{"compound": "La3Cu2Al3", "space_group": "P21/m", "system": "Zn substituting for Al (9-fold site), 1 in 12", "method": "DFT (LDA)", "electronic density of states near the Fermi level (within about 0.4 eV) [states/eV per atom]": 0.783}
{"compound": "delafossite AgAlO2", "space_group": "R-3m", "system": "Ni substituting for Al, 1 in 7", "method": "DFT-PBEsol", "ΔE_sub [eV]": 5.84}